First-principles data

Within DFT-r2SCAN, ZrRhIn2 [Cmcm] is found to have an occupation n_4d per Zr atom of 2.9, an occupied Zr 4d band center relative to the Fermi level of -2.26 eV, an occupation n_4d per Rh atom of 8.4, an occupied Rh 4d band center relative to the Fermi level of -2.80 eV, an occupation n_5s per In atom of 1.1 and an occupied In 5s band center relative to the Fermi level of -6.21 eV.